Calculated properties

r²SCAN+rVV10 gives VInI₃ (Cmcm) a calculated Eg of 1.4 eV.
r²SCAN predicts that the (101) face of NbHf₅C₅ (C2/m) has a surface energy of 1.8 J/m^2.
r²SCAN predicts that TiScN (Cmmm) has a heat of formation of -1.4 eV/atom.
r²SCAN predicts that CaCeHfPN5 (Fmmm) has a heat of formation of -1.4 eV/atom.
r²SCAN predicts that α-MnS (Fm-3m) (face: (1 1 1), rich: S) has a surface energy of the most stable (111) termination in the S-rich limit of 0.63 J/m^2 and a work function Φ of the lowest-energy (111) surface termination at the S-rich limit of 6.47 eV.
r²SCAN predicts that Ga₃₂NiAs₃₂ (R3m) has a net magnetic moment μ of 0.0 Bohr magnetons per atom.
GGA-PBEsol gives inverse perovskite InLa₃N a net magnetic moment μ of 0.0 Bohr magnetons per atom.
r²SCAN gives Sc3Co2C3 (I4/mmm) a cell volume per atom of 13 Å3/atom.